Fe3Co2Ga (C2/m); MACE-MPA-0 (machine-learned potential); bulk modulus: 183 GPa
Hf4RhPd (Cmmm); PET-OMat-S (machine-learned potential); bulk modulus: 142 GPa
Co3Zn (R-3m); SevenNet-l3i5 (machine-learned potential); bulk modulus: 171 GPa
BaSr3S2H4 (Cm); DFT-PBEsol; bulk modulus: 42 GPa
Ta8Ag3Au (P1); EAM (force field) (remark: doubtful: it relaxed to a cell whose proportions differ from the given one's by over 8%); bulk modulus: 155 GPa
IrRh2In3 (Cmmm); PET-OMat-S (machine-learned potential); bulk modulus: 154 GPa
Pb4Cd3S5Te2 (Cm); DFT-PBEsol; bulk modulus: 56 GPa
PtAu4Ag4 (I4/mmm); PET-OMat-S (machine-learned potential); bulk modulus: 121 GPa